ωB97X-D3(BJ) run on pre-reactive complex for the protonolysis reaction TaBr5 + CH3SH → Ta(CH3S)Br4 + HBr in the gas phase, S = 0 finished: H-Br bond distance (bond that forms during the reaction) = 2.96 Å, Mayer bond index of the H-Br bond that the reaction creates = 0.00
harmonic transition-state theory on rev-vdW-DF2 run on the reaction MoO2Cl2* → MoOCl2* + O* on Mo(321) precovered with 7.2 CO per nm², 1.11 nm² cell (remark: this method missed its lab check on clean surfaces' barriers; the layer rearranges into a higher form than its reference, and a lower one may exist; may be too fast, as any rise to the separated fragments isn't counted) finished: log10 γ (reaction probability per gas-phase collision with the surface, no blocking by the layer, 300 °C) = 0.0
PBEsol run on titanium monoaluminide (space group P4/mmm), L1_0 structure under a constant hydrostatic tension of 2 GPa, uniaxial tension along [001] with the other stresses relaxed, stress and strain measured from the hydrostatic state (remark: not checked against measurements; in r2SCAN an instability sets in before the peak) finished: ideal tensile strength σ_ideal at the first Cauchy stress maximum = 27.6 GPa, engineering tensile strain at peak stress = 35 %
r2SCAN run on ruthenium diffusion along the Σ5 (310)[001] symmetric tilt grain boundary in fcc iridium (remark: this method missed its lab check; not relaxed in its magnetic state) finished: segregation energy from the energetically most favorable site in bulk iridium (negative if exothermic) = -0.07 eV
optB86b-vdW on r2SCAN geometries run on WC (space group P-6m2), Re on W's site, rich limits set by the pure elements or spontaneous vacancies, ignoring other compounds (remark: not checked against measurements) finished: solution energy of Re under W-rich conditions, relative to bulk Re = 0.18 eV, solution energy of Re under C-rich conditions, relative to bulk Re = -0.31 eV
r2SCAN on r2SCAN+rVV10 geometries run on a-InGaZnO4 (6.9 OH/nm²), F atom (in F4Mo; bonded to Mo) of the adsorbed product of the step O-H* + O-MoF5* → (O)2MoF4* + HF (earlier: MoF6 binds at O-H and loses F as HF), adsorbed at an areal density of 0.86/nm² (remark: one small patch, and a learned potential made the glass; the surface is metastable, as it has a lower form; the product may have lower forms) finished: atoms-in-molecules (AIM) charge on F in the ground state = -0.61 e, q_Bader(F) with the core hole (hole charge included) = 0.03 e, Bader electrons gained by the adsorbate upon core-hole creation (overestimates the charge transfer) = 0.33
r2SCAN+rVV10//rev-vdW-DF2 run on sublimation 1/4 K4(OSiMe3)4(s) → KC3H9OSi(g), F-43c molecular crystal with 2 formula units in the primitive unit cell (remark: the same calculation in rev-vdW-DF2 missed its lab check on differences between like compounds) finished: electronic energy change on sublimation (no vibrational terms) = 193.8 kJ/mol, ΔH_subl at T = 298 K = 188.2 kJ/mol
PBEsol run on α-cristobalite SiO2(101) with 4.9 single silanols per nm², band of the O-H stretch of weakly hydrogen-bonded OH bonded to Si (3 modes per cell) at the reacting site after the step O-SiMe3* + SiCl4 → O-SiCl3* + SiMe3Cl (earlier: SiMe3(NMe2) binds at O-H and loses NMe2 as HNMe2), 1.6 nm² cell (remark: the product may have lower forms) finished: ⟨d⟩ of the stretching bonds = 0.979 Å
HSE06 on r2SCAN geometries run on In-Ga-Zn oxide (amorphous, 1:3:6 metal atomic ratio), Zn atom (bonded to 4 O; 3.37 Å from the defect) at an O vacancy (charge 0; the missing O was bonded to 1 Ga and 2 Zn; nearest metals Zn at 1.3 Å, Ga at 1.6 Å, Ga at 2.8 Å, Zn at 2.9 Å and Zn at 3.4 Å) (remark: such values missed their lab check; a learned potential made the glass) finished: ⁶⁷Zn NQCC (C_Q) = 18.3 MHz
RPBE run on boundary diffusion of the substitutional-Ge/Ru-site-vacancy pair along the Σ3 (112) symmetric tilt boundary with [1-10] tilt axis in CsCl-type RuAl (remark: not checked against measurements; the defect's lowest form includes an antisite, and might come apart; a path might leave an antisite behind) finished: migration barrier along [1-10] = 2.02 eV, migration barrier along [11-1] = 2.67 eV, minimum migration barrier over directions, relative to the bulk value = -0.25 eV, migration barrier in the easiest direction minus the bulk's, plus the segregation energy = -1.25 eV
r2SCAN run on an extra Sr atom in organosilicate glass (SiCOH) with one methyl group to three Si, Fermi level at mid-gap (remark: not checked against measurements; the glass is a bond-switching model) finished: lowest-energy charge state = 2 e
PBEsol ΔSCF on r2SCAN+rVV10 geometries run on pristine monoclinic HfO2(-111), C atom (bonded to 3 H and S) of intact adsorbed MeSH, adsorbed at an areal density of 0.76/nm² (remark: not checked against measurements; at best metastable, as a reacted form is lower) finished: core-level C 1s binding-energy shift (relative to C bonded to 3 H and S in gaseous MeSH) = -0.73 eV
r2SCAN run on amorphous InZnO_x (In/Zn = 2/1), O atom (of a hydroxyl; neighbours Zn at 2.02 Å (which has 4 O), Zn at 2.09 Å (4 O), In at 2.33 Å (6 O); H at 0.967 Å; 0.97 Å from the defect) at interstitial H (charge +1; as a hydroxyl; nearest metals Zn at 2.4 Å, Zn at 2.5 Å, Zn at 2.5 Å, In at 2.8 Å and Zn at 2.9 Å) (remark: such values missed their lab check; a learned potential made the glass) finished: ¹⁷O NMR quadrupolar coupling parameter C_Q = -7.23 MHz, EFG tensor asymmetry = 0.17
PBEsol run on a-Co35Al65, quenched from the melt, started from a ferromagnetic spin configuration (remark: a learned potential made the glass) finished: Co–Co distance of closest approach = 2.25 Å, shortest Co–Al nearest-neighbor distance = 2.23 Å, Al–Al distance of closest approach = 2.45 Å
r2SCAN with a full core hole run on In-Ga-Zn oxide (amorphous, 1:4:1 metal atomic ratio), O atom (of a hydroxyl; neighbours Ga at 1.94 Å (which has 4 O), Zn at 2.04 Å (4 O); H at 0.970 Å; 0.97 Å from the defect) at interstitial H (charge +1; as a hydroxyl; nearest metals Ga at 2.5 Å, Zn at 2.5 Å, In at 3.0 Å, Ga at 3.4 Å and In at 3.4 Å) (remark: such values missed their lab check; a learned potential made the glass) finished: O K-edge XAS onset shift vs. the same atom in the defect-free structure = 2.02 eV, O K-edge XANES centroid shift (same atom, with defect minus without) = 0.95 eV
rev-vdW-DF2 run on a 3-atom Ti cluster on 4H-SiC(0001), with one H on each top Si atom, lowest form found, including any reaction with the surface (remark: the same calculation in r2SCAN+rVV10 missed its lab check; it reacts with the surface, and a lower structure may well be missing) finished: island binding energy per atom with respect to well-separated adatoms (> 0 if bound) = 1.88 eV